* TiCu$_{3}$Zn in Cmcm: r2SCAN+rVV10 volume 12.6 Å³/atom
* MgB2C2 in Cmce: r2SCAN+rVV10 magnetic moment 0.00 μB/atom